Computed values

Task: estimate the DFT-r2SCAN result for interstitial H near the interface of SiO2 on Si0.5Ge0.5(001) strained to Si (0.6 Å into the amorphous SiO2 from interface 1, bonded to 1 Si at charge +1, bonded to 1 Si at charge -1) (remark: one site in one model; one charge is only metastable; includes a wider rearrangement of the stack; its rebonding leaves an atom further out short of a bond; the same calculation in HSE06 missed its lab check).
Answer: thermodynamic charge transition level ε(0/-1) referenced to the Si$_{0.5}$Ge$_{0.5}$ valence band maximum 0.53 eV